We ran r2SCAN molecular dynamics on the recoil ejection of O from the surface of aminated monoclinic HfO2(001), with 3.8 bridging NH2 and 3.8 bridging OH per nm² (kick along the outward normal to the O atom, which has 3 O-Hf bonds to the surface and lies 2.63 Å below the highest atom, 1.06 nm² cell at 0 K) (remark: not checked against measurements) and found that its estimated final outward KE of ejected O following a recoil of 12.42 eV is 0.58 eV and its estimated final outward KE of ejected O following a recoil of 14.13 eV is 2.53 eV.